First-principles data

Crystal & System & Theory & Remark & Ga 2p BE shift vs. mean Ga BE of the defect-free film [eV] \\
\hline
amorphous InGaZnO₄ & Ga atom (neighbours O at 1.83, 1.86, 1.87, 2.04 and 2.06 Å; nearest metal Ga at 2.82 Å), undefected host, quenched structure no. 3 & HSE06 ΔSCF on r2SCAN geometries & not checked against measurements; a learned potential made the glass & -0.24 \\